Simulation summary

Task: estimate the DD-PBE0 on HSE06 geometries result for the Mg-Si pair (Mg_Si–Si_C) in 4H-silicon carbide (4H polytype, charge +3, spin 1/2, on the quasi-cubic site of C and the quasi-cubic site of Si, about Cs symmetry, nucleus: Si with 4 C at 1.88 to 1.93 Å, 2.93 Å from the atom with the most spin) (remark: the isotropic part lacks core polarization).
Answer: ²⁹Si isotropic hyperfine coupling constant -20.9 MHz and ²⁹Si dipolar hyperfine coupling T (A∥ = a_iso + 2T) -1.80 MHz

Task: estimate the PBEsol on HSE06 geometries result for the Au-Sn pair (Au_Si–Sn_Si) in silicon-I (charge 0, spin 1/2, about Cs symmetry, nucleus: Si with 4 Si at 2.36 to 2.37 Å, 3.82 Å from the atom with the most spin, mean of 2 alike) (remark: the isotropic part lacks core polarization).
Answer: ²⁹Si isotropic hyperfine coupling constant -9.49 MHz and ²⁹Si dipolar hyperfine coupling T (A∥ = a_iso + 2T) -2.36 MHz